DFT results

r²SCAN gives a dilute Al solute in ζ-Mn2N (remark: it replaces Mn) a solution energy E_sol at solute saturation of 1.87 eV and a volume change of 0.1 Å³ per solute atom.
r²SCAN predicts that a dilute Te solute in theta-CuAl2 (I4/mcm) (remark: it replaces Al) has a solution energy E_sol at solute saturation of 2.27 eV, a volume change of 12.2 Å³ per solute atom and a maximum binding energy between the solute and a neighbouring vacancy of 0.48 eV.
r²SCAN predicts that a dilute Ba solute in orthorhombic NiGe (remark: it replaces Ge) has a solution energy E_sol at solute saturation of 4.09 eV and a volume change of 21.7 Å³ per solute atom.
r²SCAN gives a dilute Pd solute in ordered Sn0.25Ge0.75 (P-4m2) (remark: it replaces Ge) a solution energy E_sol at solute saturation of 1.31 eV and a volume change of -6.0 Å³ per solute atom.
r²SCAN gives a dilute Cr solute in L10 MnGa (P4/mmm) (remark: it replaces Mn) a solution energy E_sol at solute saturation of 0.41 eV, a volume change of 1.9 Å³ per solute atom and a magnetic moment m of the solute of 3.1 μB.
r²SCAN gives a dilute P solute in CoNiSi4 (P4/mmm) (remark: it replaces Si) a solution energy E_sol at solute saturation of 0.56 eV and a volume change of -0.4 Å³ per solute atom.
r²SCAN gives a dilute Pt solute in η2-CuAl (remark: it replaces Cu) a solution energy E_sol at solute saturation of 0.28 eV and a volume change of 5.0 Å³ per solute atom.
r²SCAN predicts that a dilute Fe solute in B2 NiAl (remark: it replaces Ni) has a solution energy E_sol at solute saturation of 0.20 eV, a volume change of 0.7 Å³ per solute atom and a magnetic moment m of the solute of 1.5 μB.
r²SCAN predicts that a dilute Pd solute in TiW7 (Im-3m) (remark: it replaces W) has a solution energy E_sol at solute saturation of 1.82 eV and a volume change of -0.3 Å³ per solute atom.
r²SCAN predicts that a dilute Si solute in TiCoAs (Pnma) (remark: it replaces As) has a solution energy E_sol at solute saturation of 0.15 eV and a volume change of -1.4 Å³ per solute atom.
r²SCAN gives a dilute Cu solute in CaAuIn2 (Cmcm) (remark: it replaces Au) a solution energy E_sol at solute saturation of 0.20 eV and a volume change of -5.0 Å³ per solute atom.
r²SCAN gives a dilute As solute in Hf3AlN (Cmcm) (remark: it replaces Al) a solution energy E_sol at solute saturation of 0.19 eV and a volume change of -3.6 Å³ per solute atom.